| Formula | Symmetry | lab value | Method | Result |
|---|---|---|---|---|
| TiNb3Te3I5 | Cm, #8 | - | r²SCAN+rVV10 | ρ_calc 6.36 g/cc; energy above the convex hull of competing phases 47 meV per atom; cohesive energy per atom 4.01 eV per atom |
| Mo7N8 | P2/m, #10 | - | r2SCAN | ρ_calc 8.33 g/cc; energy above the convex hull of competing phases 55 meV per atom; cohesive energy per atom 5.71 eV per atom; density of states at the Fermi level 0.30 per eV per atom |
| LuScO3 | R-3 | - | r2SCAN | ρ_calc 7.06 g/cc; energy above the convex hull of competing phases 47 meV per atom; cohesive energy per atom 7.19 eV per atom |
| LiZnTiVN4 | Pc, #7 | - | r2SCAN | ρ_calc 4.10 g/cc; energy above the convex hull of competing phases 46 meV per atom; cohesive energy per atom 4.98 eV per atom |
| HgNbHS2 | P-6m2, #187 | - | r²SCAN+rVV10 | ρ_calc 6.71 g/cc; energy above the convex hull of competing phases 21 meV per atom; cohesive energy per atom 3.98 eV per atom |
| GeSiAs2 | Pnma, #62 | - | r²SCAN+rVV10 | ρ_calc 4.40 g/cc; cohesive energy per atom 3.81 eV per atom |
| Sc6O5N | Pmmm, #47 | - | r2SCAN | ρ_calc 4.56 g/cc; energy above the convex hull of competing phases 59 meV per atom; cohesive energy per atom 6.60 eV per atom; density of states at the Fermi level 0.37 per eV per atom |
| AgTe | Pbca, #61 | AgTe (empressite, Pnma): density 7.51 g/cm³ (298 K) | r²SCAN+rVV10 | ρ_calc 7.23 g/cc; energy above the convex hull of competing phases 14 meV per atom; cohesive energy per atom 2.88 eV per atom |